1. MFM capacitor at 0 V (ferroelectric: Pca21 ZrO2 (001), both electrodes: Si-terminated WSi2 (001)), 8 cation planes thick, tetragonal WSi2 strained to fit the film, abrupt single-domain model, polarization counted from cubic fluorite, polarized from bottom to top, with one O moved from the film's outermost layer into the electrode at the bottom interface, one per 53 Å², neutral cell, planes counted from the interface that the polarization points away from: r²SCAN+rVV10 (remark: not checked against measurements) Fermi-level-referenced band shift from the defect at cation plane 7 -0.03 eV, Fermi-level-referenced band shift from the defect at cation plane 8 -0.01 eV